Ti2CrRh [P4/mmm], (103) surface
functional: r²SCAN
surface energy per unit area: 2.45 J/m2

Ba5Ga4Se10(0 0 1) surface [Cmme]
functional: r²SCAN
surface energy per unit area: 0.40 J/m2

Lu2Ir3B6(1 1 0) surface [Cmmm]
functional: r²SCAN
surface energy per unit area: 2.09 J/m2

beta-silver aluminate(1 1 0) surface
functional: r²SCAN
remark: may be polar
surface energy per unit area: 1.17 J/m2